Calculated properties

formula  symmetry  case  functional  remark  calculated direct band gap [eV]  experimental value
wurtzite magnesium telluride  P6₃mc, #186  -  HSE06  -  3.279  band gap = 3.49 eV (β, wurtzite, direct)
orthorhombic CaSnZr₂O₆  Pmm2, #25  -  HSE06@PBE  -  4.194  -
orthorhombic Al₄PAs₃  Pmm2, #25  +3% biaxial strain in the (001) plane  r2SCAN+D3(BJ)  -  1.474  -
trigonal HfSSe  P-3m1, #164  -  B3PW91  -  2.046  -
orthorhombic Hf₃N₂O₃  Cmcm, #63  at 8 GPa  PBE0@PBE  -  5.600  -
MgZnCl₄  -  two-dimensional structure  PBE  -  4.583  -
cubic KBr (potassium bromide)  Fm-3m, #225  on the lattice of KI  GW (G0W0@PBE)  -  6.781  unstrained KBr (rock salt, Fm-3m): band gap = 7.4 eV (mostly low-temperature values)
monoclinic HfZrTi₂O₈  Pm, #6  +1.5% uniaxial strain along [010], other dimensions held  HSE06+D3(BJ)  -  4.546  -
trigonal InAl₃N₄  P3m1, #156  -3.6% uniaxial strain along [0001]  HSE06@PBE  -  2.890  -
orthorhombic Cs₂Cu₂Br₃Cl₃  Fmm2, #42  -  PBEsol  doubtful: the gap is so narrow that the bands may be crossed or inverted  0.144  -
cubic Cd₂TiSiO₆  Fm-3m, #225  -  PBEsol  -  0.528  -
monoclinic SnSiS₂Se₂  P2/m, #10  -  rev-vdW-DF2  -  0.699  -
HfSi2N4  Cc  -  HSE06  -  3.162  -
rhombohedral Mg₂GeSiO₆  R3, #146  -2% biaxial strain in the (0001) plane  HSE06@PBE  -  6.988  -
orthorhombic Mg₂Cd₂STe₃  Pmm2, #25  -  HSE06@PBE  -  1.871  -
monoclinic YInN₂  C2/m, #12  -  HSE06@PBE  -  1.451  -